Within HSE06, a neutral Pt vacancy in BaPtZn3 (space group I4mm) (25-atom cell, from the pure elements) (remark: doubtful: it includes the strain energy of another functional's geometry) is found to have an energy of formation of 2.19 eV. Within r2SCAN, a neutral vacancy on the P sublattice (VP) (site 1 of 2) in K$_2$P$_3$ (space group Fddd) (K-rich case, periodic cell with 40 atoms) is found to have an energy of formation of 0.43 eV. Within r2SCAN, a neutral Nb-on-W antisite in NbW2Mo5 (space group I4/mmm) (32-atom cell, from the pure elements) is found to have an energy of formation of -0.32 eV. A neutral vacancy on the Ag sublattice (VAg) (site 4 of 4) in Ag$_7$Cu$_2$ (space group C2/m) (Cu-rich case, periodic cell with 27 atoms) was studied in r²SCAN+SOC (remark: doubtful: it includes the strain energy of another functional's geometry), where its energy of formation equals 1.02 eV. Within HSE06, a neutral vacancy on the Mn sublattice (VMn) (4-fold site) in BaSr$_2$Mn$_2$Si$_4$O$_{14}$ (space group C2) (46-atom supercell, elemental reference states) is found to have an energy of formation of 8.81 eV. Within LDA, a neutral vacancy on the Se sublattice (VSe) in As$_3$Se$_2$ (space group R$\bar{3}$m) (As-rich case, periodic cell with 35 atoms) (remark: doubtful: it includes the strain energy of another functional's geometry) is found to have an energy of formation of 0.24 eV. A neutral vacancy on the O sublattice (VO) (next to 4 Zn) in MgZn$_5$O$_6$ (space group P2) (24-atom supercell, elemental reference states) was studied in SevenNet-l3i5 (machine-learned potential), where its energy of formation equals 4.06 eV. A neutral vacancy on the Se sublattice (VSe) (site 3 of 3) in ordered ZnS$_{0.25}$Se$_{0.75}$ (space group P3m1) (32-atom supercell, elemental reference states) was studied in LDA (remark: doubtful: it includes the strain energy of another functional's geometry), where its energy of formation equals 4.05 eV. Within r²SCAN+rVV10, a neutral vacancy on the Ni sublattice ($\mathrm{v_{Ni}}$) in VFe$_2$Ni (space group P4/mmm) (32-atom supercell, elemental reference states) (remark: doubtful: it includes the strain energy of another functional's geometry) is found to have an energy of formation of 2.36 eV. A neutral Mo-on-Se antisite (next to 2 Mo and 1 Nb) in NbMoS2Se2 (space group P-1) (24-atom cell, from the pure elements) was studied in PET-OMat-S (machine-learned potential) (remark: doubtful: it includes the strain energy of another functional's geometry), where its energy of formation equals 3.92 eV. Within PET-MAD-S 1.6 (machine-learned potential), a neutral Ir-on-Ca antisite in CaIr4Si2 (space group P42/mnm) (28-atom cell, from the pure elements) is found to have an energy of formation of 4.03 eV. Within OFR2, a neutral N vacancy in Hf2AlN MAX phase (space group P63/mmc) (32-atom cell, from the pure elements) (remark: doubtful: it includes the strain energy of another functional's geometry) is found to have an energy of formation of 4.86 eV. Within PET-MAD-S 1.6 (machine-learned potential), a neutral vacancy on the Pd sublattice (VPd) in PdAu$_6$ (space group P4/mmm) (Au-rich case, periodic cell with 28 atoms) is found to have an energy of formation of 0.96 eV. Within r²SCAN+SOC, a neutral vacancy on the Sc sublattice (VSc) (next to 2 Ag and 6 Al) in Sc$_4$AgAl$_3$ (space group Pmmm) (32-atom supercell, elemental reference states) (remark: doubtful: it includes the strain energy of another functional's geometry) is found to have an energy of formation of 1.49 eV. A neutral interstitial F atom ($\mathrm{F_{i}}$) in LaIrSbO$_6$ (space group P312) (27-atom supercell, elemental reference states) was studied in r²SCAN-L (remark: doubtful: it includes the strain energy of another functional's geometry), where its energy of formation equals -1.54 eV. A neutral vacancy on the W sublattice (VW) in TaWS$_2$Se$_2$ (space group R3m) (24-atom supercell, elemental reference states) was studied in optB88-vdW (remark: doubtful: it includes the strain energy of another functional's geometry), where its energy of formation equals 4.80 eV. Within PET-OMat-S (machine-learned potential), a neutral Rh antisite on the Si site (RhSi) in MgRhSi$_2$ (space group Cmcm) (32-atom supercell, elemental reference states) is found to have an energy of formation of 0.02 eV. A neutral Fe-on-S antisite in RbFeS2O8 (space group P-3) (36-atom cell, from the pure elements) was studied in HSE06 (remark: not the ground state; doubtful: it includes the strain energy of another functional's geometry), where its energy of formation equals 4.73 eV. A neutral vacancy on the vanadium sublattice ($\mathrm{v_{V}}$) in Hf$_2$NbVN$_4$ (space group Cm) (32-atom supercell, elemental reference states) was studied in PET-OMAD-S (machine-learned potential), where its energy of formation equals 0.79 eV. Within LDA, a neutral interstitial O atom ($\mathrm{O_{i}}$) in Sc$_3$Ga (space group Pm$\bar{3}$m) (Sc-rich case, periodic cell with 32 atoms) (remark: doubtful: it includes the strain energy of another functional's geometry) is found to have an energy of formation of -7.10 eV. Within AM05, a neutral In vacancy in La3Pd2CuIn3 (space group P31m) (27-atom cell, from the pure elements) (remark: doubtful: it includes the strain energy of another functional's geometry) is found to have an energy of formation of 2.14 eV. Within PBEsol, a neutral Si antisite on the Ge site ($\mathrm{Si_{Ge}}$) (next to 3 Ge, 2 Si, 2 Ti and 3 V) in Ti$_3$VGe$_4$Si$_4$ (space group C2) (36-atom supercell, elemental reference states) is found to have an energy of formation of -0.28 eV. A neutral vacancy on the Te sublattice (VTe) in TeOSe (space group P2$_1$/m) (24-atom supercell, elemental reference states) was studied in PBEsol (remark: doubtful: it includes the strain energy of another functional's geometry), where its energy of formation equals 2.62 eV. Within AM05, a neutral Se antisite on the S site (SeS) in FeSeS (space group P2$_1$3) (24-atom supercell, elemental reference states) (remark: doubtful: it includes the strain energy of another functional's geometry) is found to have an energy of formation of 0.18 eV. Within LDA, a neutral S self-interstitial ($\mathrm{S_{i}}$) in HfSnPt$_2$S$_8$ (space group P1) (24-atom supercell, elemental reference states) (remark: doubtful: it includes the strain energy of another functional's geometry) is found to have an energy of formation of 0.50 eV. Within PET-OMAD-S (machine-learned potential), a neutral interstitial N atom ($\mathrm{N_{i}}$) in MgIrPtZn (space group F$\bar{4}$3m) (32-atom supercell, elemental reference states) is found to have an energy of formation of 2.59 eV. Within PET-OMAD-S (machine-learned potential), a neutral In vacancy (site 2 of 3) in BaAg6In6 (space group C2/m) (26-atom cell, from the pure elements) is found to have an energy of formation of 1.17 eV. Within r2SCAN, a neutral Sc antisite on the Ru site (ScRu) in Sc$_5$RuPd$_4$ (space group P4/mmm) (40-atom supercell, elemental reference states) (remark: doubtful) is found to have an energy of formation of 2.53 eV. A neutral N antisite on the As site (NAs) in B$_3$NPAs (space group Cm) (24-atom supercell, elemental reference states) was studied in MACE-MPA-0 (machine-learned potential) (remark: doubtful: it relaxed to a cell whose proportions differ from the given one's by over 8%), where its energy of formation equals -0.65 eV. A neutral vacancy on the Ag sublattice (VAg) in SrY$_2$Ag$_2$Al$_7$ (space group C2/m) (36-atom supercell, elemental reference states) was studied in SevenNet-l3i5 (machine-learned potential), where its energy of formation equals 0.90 eV. Within GAM, a neutral Al-on-Ge antisite (site 5 of 5) in Zr4AlGe7 (space group C2) (48-atom cell, from the pure elements) (remark: doubtful: it includes the strain energy of another functional's geometry) is found to have an energy of formation of 0.24 eV. A neutral Mg self-interstitial ($\mathrm{Mg_{i}}$) in MgAg$_5$Zn (space group P4/mmm) (28-atom supercell, elemental reference states) was studied in PBEsol, where its energy of formation equals -0.84 eV.